{"compound": "cubic Cs3(NH3)4H3", "space_group": "#220", "method": "r2SCAN", "formation energy per atom [eV/atom]": -0.35}
{"compound": "rhombohedral Ni2Fe3Sb(PO4)6", "space_group": "#146", "method": "r2SCAN+U", "density of states effective mass for electrons [m_0]": 20, "effective DOS Nc (T = 300 K) [per cm³]": 2.2e+21, "gap to the next-higher conduction band in the same spin channel [eV]": 0.01, "energy distance to the bottom of the conduction band of opposite spin [eV]": 0.12, "effective mass (holes) [m_0]": 3.6, "hole DOS effective mass [m_0]": 3.8}
{"compound": "C4H10DyN3O12", "space_group": "P-1", "method": "r2SCAN+rVV10 shifted to the HSE06 gap", "principal refractive index at 589 nm (48° from b)": 1.54, "index of refraction at 25° to the a-axis for a wavelength of 589 nm": 1.65, "principal refractive index at 589 nm (axis inclined 28° to c)": 1.70}
{"compound": "monoclinic CaIn2Si2O8", "space_group": "#14", "method": "r2SCAN", "nearest-neighbour Si–O distance [Å]": 1.62, "nearest-neighbour In–O distance [Å]": 2.05, "nearest-neighbour Ca–O distance [Å]": 2.35}